Calculated properties

* Zr2Co3Ge2 (No. 160): DFT-r2SCAN Zr–Co nearest-neighbor distance 2.51 Å, Co–Ge nearest-neighbor distance 2.53 Å
* TiRhIr4 (No. 65): DFT-r2SCAN minimum Ir–Ir interatomic distance 2.68 Å, Rh–Ir nearest-neighbor distance 2.70 Å, Ti–Ir nearest-neighbor distance 2.70 Å
* Sr2Ca3Ga5Si5 (No. 187): DFT-r2SCAN Ga–Si nearest-neighbor distance 2.39 Å, Ca–Ga nearest-neighbor distance 3.06 Å, Sr–Si nearest-neighbor distance 3.25 Å
* Rb8As2Se (No. 71): r²SCAN+rVV10 Rb–Se nearest-neighbor distance 3.43 Å, minimum Rb–Rb interatomic distance 3.51 Å, Rb–As nearest-neighbor distance 3.53 Å
* LaAg2Ga2 (I4/mmm): DFT-r2SCAN minimum Ga–Ga interatomic distance 2.44 Å, Ag–Ga nearest-neighbor distance 2.64 Å, La–Ga nearest-neighbor distance 3.40 Å
* Ta2Nb4Mo (No. 2): DFT-r2SCAN Ta–Mo nearest-neighbor distance 2.75 Å, minimum Nb–Nb interatomic distance 2.76 Å
* NiRhZnIn (No. 216): DFT-r2SCAN Ni–In nearest-neighbor distance 2.65 Å, Rh–Zn nearest-neighbor distance 2.65 Å
* CaLaAgAu (No. 216): DFT-r2SCAN Ca–Ag nearest-neighbor distance 3.22 Å, La–Ag nearest-neighbor distance 3.22 Å, La–Au nearest-neighbor distance 3.22 Å